crystal  case  theory  remark  log10 of the net rate per site in s⁻¹, ignoring competing reactions (150 °C)  log10 of the net rate per site in s⁻¹, ignoring competing reactions (250 °C)  log10 of the net rate per site in s⁻¹, ignoring competing reactions (350 °C)
clean copper (111) surface  reaction Ir(MeCp)(chd) → Ir(chd)* + MeCp* (Ir(MeCp)(chd) = (1,3-cyclohexadiene)(methylcyclopentadienyl)iridium) at a full inhibitor layer of aniline (bound by aniline → C6H6N* + ½ H2; 5.4 per nm²), lateral cell area 1.48 nm², under 10 Pa of gas  transition-state theory on optB88-vdW//r2SCAN+rVV10  not checked against measurements; a surface atom is drawn up, over an unknown barrier; from a constrained structure, not a true saddle; the final products' energy is unknown; with estimated vibrations  -32.4  -26.4  -22.2
amorphous HfO2 with 6.7 OH/nm²  reaction O-H* + Hf(NMe2)4 → O-Hf(NMe2)3* + HNMe2 (Hf(NMe2)4 = tetrakis(dimethylamido)hafnium) at a full inhibitor layer of benzotriazole (bound by benzotriazole + OH* → C6H4N3* + H2O; 4.2 per nm²), lateral cell area 1.19 nm², under 10 Pa of gas  transition-state theory on optB88-vdW//r2SCAN+rVV10  not checked against measurements; a higher saddle may lie on the way; a surface atom is drawn up, over an unknown barrier; an unconfirmed saddle; one patch of a glass that a learned potential made; with estimated vibrations  -31.5  -26.5  -23.1